Simulation summary

A Ge dopant on a Si site (GeSi) in zirconium disilicide [Cmcm] (Si (4c), 1NN: Si, 2.39 Å) was studied in PBEsol + defect scattering theory (remark: not checked against measurements), where its average residual resistivity per at.% over crystal directions, dilute limit equals 0.314 μΩ cm per at.%.
Within scalar-relativistic MP2, the isolated neutral Kr–W diatomic system (head-on impact, CM-frame energies, lowest electronic state obtained) (remark: not checked against measurements) is found to have a closest-approach distance at 300 eV of 0.932 angstrom and a closest-approach distance at 1000 eV of 0.686 angstrom.
Within RPBE ΔSCF on r²SCAN+rVV10 geometries, a C atom (in C6H15O3Si; bonded to 2 H, O and C; C-O 1.43 Å, C-C 1.51 Å) of reacted Si(OEt)4 (split into C6H15O3Si (on W) and C2H5O (on W)) on clean W(110) (θ = 0.88 nm⁻²) (remark: its lab check passed, but had no case like this; other products may be lower; the hole is probably overscreened in this small cell) is found to have a C 1s core-level binding energy (CLBE, Fermi-level reference, aligned to one measured peak) of 286.49 eV.
Within optB88-vdW//r²SCAN+rVV10, the reaction [C6H15O3Si]* + Ru(EtCp)2 → EtCp* + [C6H15O3Si]Ru(EtCp)* (Ru(EtCp)2 = bis(ethylcyclopentadienyl)ruthenium) at a full inhibitor layer of trimethoxy(propyl)silane (bound by Si(nPr)(OMe)3 → SiC6H15O3* + ½ H2; 1.9 per nm²) on clean Ru(0001) (surface cell area 1.57 nm²) (remark: not checked against measurements; a higher saddle may lie on the way) is found to have a transition-state energy referenced to the reactants at infinite separation of 2.98 eV and a transition-state energy relative to the adsorbed state of 4.06 eV.
aqueous [Ga(C5H7O2)(OH)(H2O)3]⁺ (octahedral, singlet, ligand bound by 2 carbonyl O; ligand, in any protonation state: acetylacetonate) was studied in B3LYP-D4/C-PCM with no outer waters, where its bond length r(O-H) at the H bearing the most positive charge equals 0.972 angstrom, its zero-point vibrational energy (ZPVE) equals 524.5 kJ/mol and its number of atoms coordinated to Ga equals 6.
An O atom (bonded to 1 In and 3 Zn at 1.88 to 2.38 Å) in amorphous phase of In-Ga-Zn-O with 1:1:2 cation stoichiometry (defect-free, melt-quenched sample 6) was studied in LAK on r²SCAN geometries (remark: such values missed their lab check; a learned potential made the glass), where its ¹⁷O quadrupole coupling C_Q (eQV_zz/h) equals 1.07 MHz.
Within HSE06-D3(BJ)//r²SCAN+rVV10, the reaction N-AlMe2* + N → N-AlMe(CH2)* + NH (hydrogen abstraction by a radical; following N-H* + AlMe3 → N-AlMe2* + CH4; the grafted Al is bonded to one N and one NH2 of the surface) on AlN(10-10), with one NH2 on each top Al and one H on each top N (0.93 nm² cell) (remark: not checked against measurements) is found to have a reaction energy from separated reactants to separated products of 0.65 eV, a ΔE (separated reactants → adsorbed products, before desorption) of 0.53 eV and a desorption energy of the gas-phase product of 0.13 eV.
A Zn atom (bonded to 4 O; 3.99 Å from the defect) at interstitial H (charge +1; as a hydroxyl; nearest metals Zn at 2.6 Å, In at 2.6 Å, In at 2.7 Å, Ga at 3.4 Å and Ga at 3.4 Å) in amorphous InGaZnO4 (cooled at 270 K/ps) was studied in r2SCAN meta-GGA (remark: such values missed their lab check; a learned potential made the glass), where its ⁶⁷Zn C_Q equals 10.4 MHz and its quadrupolar asymmetry parameter η_Q equals 0.45.
F⁻ formation from gaseous IrOF2 by electron-induced ion-pair dissociation, leaving IrOF⁺ was studied in CCSD(T)//ωB97X-D3(BJ) (remark: not checked against measurements; some of this molecule's thresholds have a large triples correction), where its thermodynamic threshold energy at 0 K equals 10.33 eV.
Within ωB97M-V//ωB97X-D3(BJ), gaseous B(OH2) (name: aquaboron) (remark: not checked against measurements) is found to have a vertical photodetachment energy of the anion (loosely associated fragments) of 2.81 eV.
wurtzite AlN with B on 8.33% of the cation sites and Gd on 8.33% of the cation sites (stress-free, one quasi-random Al40B4Gd4N48 cell) was studied in GGA-PBEsol (remark: the same calculation in r2SCAN+rVV10 missed its lab check), where its k_t² equals 9.3 %.
the reaction cyclo[CCH(O)CHCH2CHCH]* → cyclo[CCH(O)CHCHCHCH]* + H* on Ir(211) was studied in optB88-vdW//rev-vdW-DF2 (remark: not checked against measurements), where its energy of reaction with all species adsorbed separately equals -0.30 eV.